SCAN predicts that Mg2HfZrRh4 in P4/mmm (remark: doubtful: it includes the strain energy of another functional's geometry) has an E_f of -0.96 eV per atom.

vdW-DF2 predicts that BeZnB in F-43m has an E_f of 0.37 eV per atom.

HSE06+D3(BJ) gives CuZnCl3 in Cmc21 an E_f of -1.01 eV per atom.

r2SCAN+D3(BJ)-ATM predicts that Sr3Lu4O9 in R32 has an E_f of -3.54 eV per atom.

r2SCAN gives Al2AsSb in I-42d an E_f of -0.43 eV per atom.

HSE06 predicts that KTlCu2Cl4 in I222 (remark: doubtful) has an E_f of -1.13 eV per atom.

HSE06 gives BaCaBiH in P-6m2 an E_f of -0.86 eV per atom.

HSE06 gives TiNbC in Cm an E_f of -0.71 eV per atom.

TM gives MgZrRuAu in P4mm an E_f of -0.42 eV per atom.

revTPSS gives YRu2Sb2 in I4/mmm an E_f of -0.44 eV per atom.

PET-OMAD-S (machine-learned potential) gives Ag2CdGeTe2Se2 in C2 an E_f of -0.17 eV per atom.

HSE06 predicts that Ti3Cu in Pm-3n has an E_f of 0.01 eV per atom.

PET-MAD-S 1.6 (machine-learned potential) predicts that CsRbLi4Cl6 in C2/m has an E_f of -2.14 eV per atom.

LDA gives Pd3Pt3GeSi2 in P-6 (remark: doubtful: it includes the strain energy of another functional's geometry) an E_f of -0.68 eV per atom.

r2SCAN predicts that Mg2Hg4Se3S3 in P1 has an E_f of -0.68 eV per atom.

r2SCAN gives LaInTe2 in Amm2 an E_f of -1.33 eV per atom.